HISS predicts that Mg on Ga's site with added H near the interface of amorphous Al2O3 on β-Ga2O3(-201) (2.2 Å into β-Ga₂O₃ from interface 1) (remark: one site in one model; shallow levels aren't counted; its depth differs with its charge) has a stable charge across the gap of β-Ga2O3 of 0.00 e.